r²SCAN+D3(BJ) run on C8H10 [Pbca], -3% biaxial strain in the (100) plane (remark: without LO-TO splitting) finished: highest zone-center phonon frequency = 3424 cm⁻¹
DFT-PBEsol run on Pb3Sn2Si3 [#38], -0.75% (001) biaxial strain (remark: doubtful: the k-mesh, or the interpolation on it, may be too coarse) finished: density of states within about 0.2 eV of the Fermi level = 0.151 states/eV per atom
HSEsol run on MoV2Se4Te2 [#187] finished: largest spin moment on one atom = 1.327 μB
RPA@r²SCAN run on FeBa2H6 [#225] finished: formation energy = -0.51 eV per atom
MS2 run on alpha-SnWO4, +3.6% [010]/[001] shear strain (remark: doubtful) finished: hole mass (harmonic mean over directions) = 2.224 m_e
PBEsol+DMFT run on AlCr2Ta2C3 [#194], +1% (0001) biaxial strain finished: largest lasting moment of a d shell in the paramagnet = 0.646 μB, largest instantaneous moment of a d shell = 2.037 μB, mass enhancement of the quasiparticles = 1.608
HSE06+D3 run on paraelectric thiourea (CH4N2S), at 3 GPa finished: lowest optical phonon at the zone centre (negative if imaginary) = 26.40 cm⁻¹
DFT-PBEsol run on Pb3Sn5Si2 [#44], -1.5% (010) biaxial strain finished: volume = 32.8 Å³ per atom